Computed values

1. Zn2Au3Pd (C2/m, #12): DFT-r2SCAN mean atoms-in-molecules (AIM) basin volume for Pd 17.3 Å3, mean atoms-in-molecules (AIM) basin volume for Au 19.6 Å3, mean atoms-in-molecules (AIM) basin volume for Zn 11.3 Å3
2. Cs7Au4F (C2/m): DFT-r2SCAN calculated fundamental gap including spin–orbit effects 0.00 eV
3. GaInAg (Pmmm, #47): DFT-r2SCAN R(450 nm) 75 %, R(550 nm) 75 %, R(633 nm) 71 %, R(650 nm) 71 %
4. SnNSe (P21/c): r2SCAN+rVV10 heat of formation -0.26 eV/atom
5. Fe2LiBr8 (P-1, #2): r2SCAN+U+rVV10 heat of formation -0.70 eV/atom
6. ScZrCS (P-6m2): DFT-r2SCAN Vzz at the Sc nucleus -0.31 ×10²¹ V/m², asymmetry parameter η of the Sc EFG tensor 0.00, magnitude of the Sc quadrupole coupling constant 1.66 MHz, highest nuclear quadrupole resonance frequency of scandium 0.356 MHz, Vzz at the Zr nucleus 1.18 ×10²¹ V/m², asymmetry parameter η of the Zr EFG tensor 0.00
7. Np2CaK3O9 (P-3m1, #164): DFT-HSE06 calculated minimum direct band gap 2.39 eV
8. BiSc2O (P4/nmm, #129): DFT-r2SCAN calculated fundamental gap including spin–orbit effects 0.00 eV
9. Pd3ZrSr2Sb4 (P-4m2, #115): DFT-r2SCAN 4d-projected local density of states at the Fermi level per eV per strontium atom 0.24, 4d-projected local density of states at the Fermi level per eV per zirconium atom 2.12, 4d-projected local density of states at the Fermi level per eV per palladium atom 0.15, 5s-projected local density of states at the Fermi level per eV per antimony atom 0.018, 5p-projected local density of states at the Fermi level per eV per antimony atom 0.13
10. BaCs2As2O6 (C2/m, #12): DFT-r2SCAN energy separation between the two highest valence bands 0.66 eV
11. Ag3SrGe (I4mm, #107): DFT-r2SCAN heat of formation -0.23 eV/atom
12. Zn4CoZr (Pmma, #51): DFT-r2SCAN heat of formation -0.18 eV/atom
13. Fe2Mo3N (P4_132, #213): DFT-r2SCAN calculated bandgap energy 0.00 eV
14. UK4S5 (I4, #79): r2SCAN+rVV10 calculated bandgap energy 1.13 eV
15. U2Rb2S5 (Cmce, #64): r2SCAN+rVV10 energy offset ΔE to the next same-spin valence band 0.06 eV
16. SrBOF3 (P2_1/c, #14): DFT-HSE06 calculated minimum direct band gap 9.06 eV, calculated fundamental gap including spin–orbit effects 8.90 eV
17. PdNbP2 (Pnma, #62): DFT-r2SCAN density of states at the Fermi energy 0.22 per eV per atom
18. Y8CTe4S3 (R-3m, #166): DFT-HSE06 calculated fundamental gap including spin–orbit effects 0.00 eV
19. Cu4Pt5W (P4/mmm, #123): DFT-r2SCAN N(EF) with SOC 0.63 per eV per atom, atomization energy per atom with SOC 5.07 eV/atom
20. Y2MnCrO6 (P21/c): r2SCAN+U 44 component of the elastic stiffness tensor in Voigt notation 103 GPa, 55 component of the elastic stiffness tensor in Voigt notation 114 GPa, 66 component of the elastic stiffness tensor in Voigt notation 87.6 GPa, 15 component of the elastic stiffness tensor in Voigt notation -0.3 GPa, 25 component of the elastic stiffness tensor in Voigt notation -2.1 GPa, 35 component of the elastic stiffness tensor in Voigt notation 3.1 GPa
21. Sn3Zn8Ca3 (Immm, #71): DFT-r2SCAN perceptual lightness L* 84, CIELAB a* 0.00, b* (CIELAB color) 0.00, CIELAB chroma C* 0.00
22. Zn11AuMg (C2/m, #12): DFT-r2SCAN ratio of absorption cross-section to particle volume for a small sphere suspended in water at wavelengths of 400 to 700 nm 7.1 μm²/μm³, ratio of absorption cross-section to particle volume for a small sphere suspended in water at wavelengths of 700 to 1350 nm 2.2 μm²/μm³
23. AlKGe2O6 (C2/c, #15): r2SCAN shifted to the HSE06 gap threshold energy for direct absorption of 1 per micrometer 5.79 eV, calculated absorption onset relative to the band gap 0.48 eV, threshold energy for direct absorption of 10 per micrometer 6.53 eV, α at 589 nm (direct transitions only) 0.00 per μm, theoretical maximum power conversion efficiency of a 0.5 μm thick solar cell from direct absorption 0.0 %
24. InSnICl2 (P1): r2SCAN+rVV10 effective mass of electrons in the layer plane 1.5 m_e, electron DOS effective mass 1.2 m_e, conduction-band effective DOS at 300 K 3.5e+19 cm^-3, energy separation to the next conduction band 0.44 eV, effective mass of holes 0.70 m_e, effective mass of holes within the layers 0.67 m_e